r²SCAN+rVV10 predicts that the reaction C3H8(g) → CH(CH3)2* + H* (dissociative adsorption; CH(CH3)2 goes to the Si atom and H to the C atom) at an atom of a step's edge and a top atom bonded to it (bare Si and bare C) on bilayer-stepped 4H-SiC(000-1), otherwise H-saturated (lateral cell area of 2.62 nm²) has a C–Si distance for the bond formed in the reaction, in the product of 1.95 Å and a H–C distance for the bond formed in the reaction, in the product of 1.10 Å.